Formula & Space group & Case & Theory & E_vac − EF [eV] \\
\hline
AlVN2 & P63/mmc & (10-10) face & r2SCAN & 3.32 \\
CaCu2Si2 & I4/mmm & (103) face & r2SCAN & 3.92 \\